bare TiN(100), surface Ti atom (bonded to 5 N, and to Cl of the adsorbate; 0.1 Å above the adsorbate-free surface's top heavy atom) beside the adsorbed product of the step ZrCl4 → ZrCl3* + Cl*, coverage 0.86 per nm²; RPBE ΔSCF on r²SCAN+rVV10 geometries (remark: its lab check passed, but had no case like this; its calibration, in a metal, may not carry over; the product may have lower forms); core-level Ti 2p3/2 binding energy (from the Fermi level, calibrated to one measured line) 455.22 eV